Q: What does RPBE//r2SCAN+rVV10 give for the reaction O-H* + O-BCl2* → (O)2BCl* + HCl (later ligand exchange; following O-H* + BCl3 → O-BCl2* + HCl; the grafted B is bonded to one O and one OH of the surface) on amorphous SiO2 with 4.1×10¹⁴ OH/cm² (A = 1.45 nm² per surface cell) (remark: not checked against measurements; one patch of a glass that a learned potential made)?
A: The reaction energy to the separated products is -0.55 eV, the surface reaction energy excluding product desorption is -0.44 eV and the ΔE_des of the gaseous product is -0.10 eV.

Q: What does optB88-vdW//r2SCAN+rVV10 give for the reaction SiMe3(OMe) → C4H11OSi* + H* (by C-H scission; SiMe3(OMe) = methoxytrimethylsilane) on clean (110) facet of W (A = 1.13 nm² per cell) (remark: not checked against measurements)?
A: The annealed-surface reaction energy, separated reactants to adsorbed products is -1.78 eV.

Task: estimate the r2SCAN+rVV10//rev-vdW-DF2 result for the reaction Al(acac)(CH3)* → Al(CH3)* + acac* on Mo(321) (acac: acetylacetonate) (remark: this method puts whole depositions too far uphill).
Answer: reaction energy for separately adsorbed reactants and products -0.30 eV

Task: estimate the optB88-vdW//rev-vdW-DF2 result for the reaction Mo(NH2)Br4* → Mo(NH)Br4* + H* on Mo/N-terminated β-Mo2N(001) (remark: this method puts whole depositions too far uphill).
Answer: reaction energy for separately adsorbed reactants and products 0.06 eV

Q: What does optB88-vdW//rev-vdW-DF2 give for the surface reaction CHCHCCH(ads) + O(ads) → CHCCHC(ads) + OH(ads) on Ir(211) (remark: not checked against measurements)?
A: The reaction energy for separately adsorbed reactants and products is 0.29 eV.

Q: What does rev-vdW-DF2 give for loss of one I atom from adsorbed SiH2I to the surface, forming SiH2* and I*, on Si-terminated MoSi2(112) in the tetragonal phase (remark: not checked against measurements)?
A: The reaction energy for separately adsorbed reactants and products is -0.49 eV.

Task: estimate the r2SCAN+rVV10 result for the reaction HfCp2Cl2 → Hf(C5H5)2Cl* + Cl* (HfCp2Cl2 = dichlorobis(cyclopentadienyl)hafnium) on clean TiN (100) facet (A = 1.16 nm² per cell) (remark: not checked against measurements).
Answer: reaction energy from the separated reactants to the adsorbed products -1.08 eV

Q: What does ωB97M-V//r2SCAN+rVV10 give for the ligand transfer F* + AlCl(CH3)2 → CH3* + AlFCl(CH3), which hands CH3 to a top Al atom (originally bonded to 3 O and 3 F) on fluorinated α-Al2O3 (0001) surface with an F coverage of 15.3 nm⁻² (surface area of 1.37 nm² per cell) (remark: not checked against measurements; a surface atom is also pulled from its site; the product has a lower form)?
A: The reaction energy from the separated reactants to the separated products is 2.21 eV and the energy change on desorption of the gaseous product is 1.74 eV.

Q: What does r2SCAN+rVV10//rev-vdW-DF2 give for bond cleavage in Si2H6* giving SiH3SiH2* + H* on Si-terminated C54-TiSi2(111) after preadsorption of 10.3 Cl atoms nm⁻² (in-plane cell area 1.36 nm²) (remark: not checked against measurements; the surface itself rearranges; the layer rearranges into a lower form than its reference; an adsorbed state may be short-lived; it may split as it lands; the layer rearranges into a higher form than its reference, and a lower one may exist; the layer has a lower arrangement that the search missed; may include a further rebuilding of the surface)?
A: The reaction energy for separately adsorbed reactants and products is -0.40 eV.

Q: What does r2SCAN on r2SCAN+rVV10 geometries give for the reaction Si-O + H2O → Si-OH + H-O of one molecule with one Si-O bond in organosilicate glass (SiCOH) with CH3/Si = 2/3 (Si27C18O45H54 model) (site-averaged over 3 representative bonds) (remark: the same calculation in r2SCAN+rVV10 missed its lab check on reaction energies; the glass is a bond-switching model)?
A: The ΔrE relative to the infinitely separated molecule and glass, negative if exoergic is 0.18 eV.

Task: estimate the RPBE//rev-vdW-DF2 result for the reaction Ru(CH2CHCH2)2* + O* → Ru(CH2CHCH2)(CH2CHCH)* + OH* on Ru(0001) (remark: this method puts whole depositions too far uphill).
Answer: reaction energy for separately adsorbed reactants and products 0.14 eV

Task: estimate the optB88-vdW//rev-vdW-DF2 result for the reaction CH3CCHCCH3* → CH3CCHCCH2* + H* on Al/Sc-terminated Al3Sc(111) (remark: not checked against measurements).
Answer: reaction energy for separately adsorbed reactants and products 0.40 eV

Task: estimate the optB88-vdW//rev-vdW-DF2 result for the reaction I2* → 2 I* on Si-terminated IrSi(011) (axes b < a < c) (remark: not checked against measurements).
Answer: reaction energy for separately adsorbed reactants and products -1.82 eV

Task: estimate the RPBE//r2SCAN+rVV10 result for the reaction Mg(C5H5)2(g) → MgC5H5* + C5H5* (dissociative adsorption; MgC5H5 goes to the N atom and C5H5 to the Ga atom) at two top atoms that surface each other across a trough (bare Ga and bare N) on clean GaN (10-10) (A = 1.32 nm² per surface cell) (remark: not checked against measurements).
Answer: overall reaction energy, from the separated reactants to the product -0.42 eV

Q: What does RPBE//rev-vdW-DF2 give for the reaction SiClI2* → SiClI* + I* on Ru/Si-terminated CsCl-type RuSi(110) (remark: not checked against measurements)?
A: The reaction energy for separately adsorbed reactants and products is -0.05 eV.

Q: What does optB88-vdW//r2SCAN+rVV10 give for the reaction MoO2Br2 → MoO2Br* + Br* on clean (111) facet of Cu (A = 0.88 nm² per cell) (remark: not checked against measurements)?
A: The reaction energy from the separated reactants to the adsorbed products is -1.54 eV.

Task: estimate the HSE06-D3(BJ)//r2SCAN+rVV10 result for the reaction [C6H6N]* + MoCl5 → Cl* + [C6H6N]MoCl4* at a full inhibitor layer of aniline (bound by aniline + OH* → C6H6N* + H2O; 2.3 per nm²) on monoclinic ZrO2(-111), hydroxylated (4.5 bridging OH per nm²) (A = 1.33 nm² per cell) (remark: not checked against measurements; in the adsorbed product the ligand only bridges to the surface).
Answer: reaction energy from the separated reactants to the adsorbed products -2.18 eV

Q: What does optB88-vdW//rev-vdW-DF2 give for the reaction H2O* → OH* + H* on Si-terminated Mo3Si(110) (remark: not checked against measurements)?
A: The reaction energy for separately adsorbed reactants and products is -0.28 eV.

Task: estimate the HSE06-D3(BJ)//r2SCAN+rVV10 result for the etch step (*Si)2(*SiBr)SiBr + H(g) → Si-H-Si, with the radical bridging the two atoms whose bond has parted (H• breaking the Si-Si dimer bond) on Br-terminated Si(100)-(2×1), one Br per dimer atom (surface area of 1.18 nm² per cell) (remark: not checked against measurements; its electronic state is in doubt).
Answer: reaction energy ΔEr from the isolated reactants to the product -0.69 eV

Q: What does rev-vdW-DF2//r2SCAN+rVV10 give for the reaction [C5HF6O2]* + Hf(NMe2)4 → NMe2* + [C5HF6O2]Hf(NMe2)3 (Hf(NMe2)4 = tetrakis(dimethylamido)hafnium) at a full inhibitor layer of hexafluoroacetylacetone (enol) (bound by Hhfac + NH2* → C5HO2F6* + NH3; 1.7 per nm²), less one molecule per cell, on amorphous Si3N4 film surface with NH2 and NH site densities of 4.3 and 4.3 nm⁻², respectively (A = 1.16 nm² per cell) (remark: not checked against measurements; its edge-sharing tetrahedra may be unusually reactive; one patch of a glass that a learned potential made; the slab has a lower form)?
A: The reaction energy from the separated reactants to the adsorbed products is -1.75 eV and the reaction energy from the separated reactants to the separated products is -0.91 eV.

Task: estimate the r2SCAN on r2SCAN+rVV10 geometries result for the reaction Si-O + H2 → Si-H + H-O of one molecule with one Si-O bond in amorphous HfSiO4 (lowest found in a search over such bonds) (remark: the same calculation in r2SCAN+rVV10 missed its lab check on reaction energies; a learned potential made the glass; the search is unsure in glasses with a metal; the attacked bond doesn't fully break).
Answer: ΔrE relative to the infinitely separated molecule and glass, negative if exoergic 0.31 eV

Task: estimate the RPBE//rev-vdW-DF2 result for the reaction AlH(CH3)2F* + TiF3* → Al(CH3)2F* + TiHF3* on Al-terminated γ-TiAl(110) (remark: this method puts whole depositions too far uphill; may include the slab's own magnetism).
Answer: reaction energy for separately adsorbed reactants and products -0.33 eV

Q: What does RPBE//rev-vdW-DF2 give for the reaction Ta(N(CH3)2)(NH3)* → Ta(N(CH3)2)(NH2)* + H* on N-terminated ε-TaN(10-11) (remark: this method puts whole depositions too far uphill)?
A: The reaction energy for separately adsorbed reactants and products is -1.13 eV.

Task: estimate the RPBE//rev-vdW-DF2 result for SiFI3* → SiFI2* + I* on Ni/Si-terminated NiSi(111) (remark: not checked against measurements).
Answer: reaction energy for separately adsorbed reactants and products -1.54 eV

Task: estimate the HSE06-D3(BJ)//r2SCAN+rVV10 result for the reaction Br* + H* → HBr(g) (recombinative desorption) at the two atoms of the upper terrace's last dimer (Ge-Br and Ge-H) on otherwise hydrogen-terminated Si(001) 2x1 surface with rebonded SB-type steps (A = 4.73 nm² per surface cell) (remark: not checked against measurements).
Answer: reaction energy to the separated products 2.36 eV, surface reaction energy excluding product desorption 2.00 eV and ΔE_des of the gaseous product 0.37 eV

Q: What does rev-vdW-DF2 give for the reaction acac* → CH3C(CH)O* + CH3CO* on Al/Rh-terminated RhAl(110) (acac: acetylacetonate) (remark: not checked against measurements)?
A: The reaction energy for separately adsorbed reactants and products is 0.08 eV.

Q: What does HSE06-D3(BJ)//r2SCAN+rVV10 give for the reaction O-H* + AsH3 → O-AsH2* + H2 on amorphous HfO2 with 6.7 OH per 100 Å² of surface (A = 1.19 nm² per cell) (remark: not checked against measurements; one patch of a glass that a learned potential made)?
A: The reaction energy from the separated reactants to the adsorbed products is 0.26 eV, the reaction energy from the separated reactants to the separated products is 0.39 eV and the gaseous product desorption energy is 0.13 eV.

Q: What does HSE06-D3(BJ)//r2SCAN+rVV10 give for the reaction Hf(NMe2)4 → Hf(NMe2)3* + NMe2* (Hf(NMe2)4 = tetrakis(dimethylamido)hafnium) at a full inhibitor layer of 3-hexyne (bound by hexyne + H* → C6H11*; 2.8 per nm²), less one molecule per cell, on Cu2O(100) surface bearing 5.6 bridging OH groups per nm², representing the native oxide of copper (A = 1.43 nm² per cell) (remark: not checked against measurements; a product has no bond to the surface, and might desorb)?
A: The reaction energy from the separated reactants to the adsorbed products is -0.62 eV.

Task: estimate the RPBE//rev-vdW-DF2 result for CH3NCH(ads) → CH2NCH(ads) + H(ads) on Al-terminated θ-phase CuAl2(001) (remark: not checked against measurements).
Answer: reaction energy for separately adsorbed reactants and products 0.39 eV

Q: What does RPBE//rev-vdW-DF2 give for SiF* dissociation to F* and Si* on the Si-terminated (112) surface of tetragonal WSi2 (remark: not checked against measurements; the surface itself rearranges)?
A: The reaction energy for separately adsorbed reactants and products is -0.67 eV.

Q: What does RPBE//r2SCAN+rVV10 give for the reaction Ga (second layer) + Si (top layer) → Ga (top layer) + Si (second layer) (direct exchange between the top two layers; the two bonded atoms swap places directly, with no adatom or vacancy to help) on clean Si(001)-(2×1) under −3.0% biaxial strain (A = 2.22 nm² per surface cell) (remark: not checked against measurements)?
A: The reaction energy is -0.80 eV and the reaction energy to the product at the most stable site found is -0.66 eV.

Q: What does r2SCAN+rVV10 give for the reaction C=C + HF → C(F)-CH of one molecule with one C=C bond in a-C:H network whose H atomic fraction is 36% (represented by C96H54) (at one 1.35 Å bond picked as typical, with the attacked C bonded to 3 C, and the double bond's other C to 1 H and 2 C at angles of 120° and 124° to the bond) (remark: this method missed its lab check on reaction energies; the glass is a bond-switching model)?
A: The ΔrE relative to the infinitely separated molecule and glass, negative if exoergic is -0.15 eV.